Simulation summary

GGA-PBEsol run on Q³ α-cristobalite SiO2(101) surface (4.9 SiOH nm⁻²), band of the bend of OH bonded to Si (mixed with the antisymmetric Si-O stretch of O bonded to two Si; the higher in wavenumber of 2 such; one mode per cell) at the reacting site after the step O-SiMe3* + SiH(NMe2)3 → O-SiH(NMe2)2* + SiMe3(NMe2) (earlier: SiMe3(NMe2) binds at O-H and loses NMe2 as HNMe2), supercell cross-section 1.6 nm² (remark: not checked against measurements; the product may have lower forms) finished: infrared intensity I⊥ (per cell, field perpendicular to the surface plane) = 5.7 km/mol